DFT results

[DD-RSH-CAM] α-Si3N4 [P31c], Bi on Si's site, on the 6c site with 4 N neighbours at a mean 1.74 Å (remark: spin-orbit coupling matters here, and is left out; an unsure finite-size correction; the carriers may be the host's own; a charge may not be stable; this method missed its lab check): (3-/5-) defect level above the top of the valence band = 6.57 eV, (3-/5-) defect level below the bottom of the conduction band = 0.68 eV
[PBEsol ΔSCF on r2SCAN geometries] monoclinic HfO₂(010) slab contacted on both sides by TiN(001), with a surplus of 3.7 O atoms nm⁻², Hf atom (bonded to 7 O at 2.16 to 2.30 Å and 1 C at 2.25 Å; bonded to the added C; 3.1 Å into the monoclinic HfO2(010) from the electrode's outer plane) at C on O's site (2.2 Å into the monoclinic HfO2(010) from the electrode's outer plane) in a stack (remark: atoms' shifts narrowly missed their lab check; one small model of the interface; the frozen core made Hf's shifts 21% too large in test molecules): Hf 4f core-level shift relative to the same atom in the defect-free structure = -0.46 eV, Hf 4f chemical shift due to initial-state effects, relative to the same atom in the defect-free system = -0.33 eV, Hf 4f chemical shift due to final-state effects, relative to the same atom in the defect-free system = -0.13 eV